1. Ti$_3$Ta$_4$W$_3$B$_8$C$_4$N$_2$ in P$\bar{6}$m2, (0001) surface: r²SCAN surface energy 3.1 J/m2
2. La$_3$MoAs$_5$ in P4bm: r2SCAN+rVV10 net moment 0.0 μB/atom
3. GeSbSe$_4$ in P$\bar{1}$: r2SCAN+rVV10 density 4.99 g/cm³, energy above competing phases 23 meV/atom, cohesive energy 3.19 eV/atom
4. SrAcFeTaO6 in P1: r2SCAN+U bulk modulus 152 GPa
5. ScZr$_8$Co$_9$Ni$_3$Sn$_9$ in P31m: r2SCAN+DMFT at 600 K with a fixed double counting, paramagnetic paramagnet's gap by DMFT 0.0 eV, largest instantaneous local moment along one axis by DMFT 1.46 μB, paramagnet's largest lasting local moment along one axis by DMFT 0.59 μB
6. BaMnTaO$_5$ in P$\bar{1}$: r2SCAN+U net moment 0.0 μB/atom
7. TaNbN2 in P-6m2: r²SCAN bulk modulus 347 GPa
8. La2ScNi2PtC4 in Cm: r²SCAN density 7.57 g/cm³, cohesive energy 6.22 eV/atom, states at Fermi level 0.462 per eV per atom
9. TaOI2Br in Cm, (100) surface: r2SCAN+rVV10 surface energy 0.2 J/m2
10. NaV$_3$O$_6$ in P6$_3$/m: r²SCAN volume 11 Å³/atom
11. YCoC in P4/mmm: r²SCAN bulk modulus 134 GPa
12. CuBS$_2$ in I$\bar{4}$2d, temperature: 300, mass of: Cu, mass: 107.9: Boltzmann equation in PET-MAD, on a structure that the potential relaxed and DFT didn't, with Cu's mass set to 107.9 share of the lattice thermal conductivity that is tunnelling between modes at 300 K by the Boltzmann equation in a learned potential, with one element's mass changed 2.56 %, share of the heat-carrying phonons' scattering that is by four-phonon collisions at 300 K by the Boltzmann equation in a learned potential, with one element's mass changed 11.4 %, free path beyond which half of the heat is carried at 300 K by the Boltzmann equation in a learned potential, with one element's mass changed 164.3 nm, lattice thermal conductivity along a at 300 K by the Boltzmann equation in a learned potential, with one element's mass changed 9.70 W/(m K), lattice thermal conductivity along b at 300 K by the Boltzmann equation in a learned potential, with one element's mass changed 9.70 W/(m K), lattice thermal conductivity along c at 300 K by the Boltzmann equation in a learned potential, with one element's mass changed 11.50 W/(m K)